{"compound": "LaGa6AlN8", "space_group": "P-42m", "method": "WC", "volume [Å³/atom]": 12.5}
{"compound": "ZnHgS2", "space_group": "Pmn2_1", "system": "biaxially strained by +0.75% in the (001) plane", "method": "PET-OMAD-S (machine-learned potential)", "lowest optical phonon at the zone centre (negative if imaginary) [cm⁻¹]": 17.92}
{"compound": "CdIn2GeN4", "space_group": "I-42m", "method": "PBEsol+D3", "lowest optical phonon at the zone centre (negative if imaginary) [cm⁻¹]": 107.2}
{"compound": "TiNiC", "space_group": "P-62m", "method": "SevenNet-l3i5 (machine-learned potential)", "lowest optical phonon at the zone centre (negative if imaginary) [cm⁻¹]": 143.6}